First-principles data

Formula	System	Method	Remark	s-orbital spin population in the atom's PAW sphere [electrons]	p-orbital spin population in the atom's PAW sphere [electrons]
amorphous phase of InGaZnO4 (3 K/ps quench)	O atom (neighbours Zn at 1.88 Å (which has 3 O), In at 2.10 Å (5 O), In at 2.17 Å (4 O); 4.32 Å from the defect) at an O vacancy holding one H (charge 0; as H on metal; the missing O was bonded to 1 In, 1 Ga and 1 Zn; nearest metals Zn at 1.7 Å, In at 2.0 Å, Ga at 2.4 Å, Ga at 3.4 Å and Ga at 3.6 Å)	HSE06 on r²SCAN geometries	a learned potential made the glass; this form is never the stable one in HSE06	0.009	0.072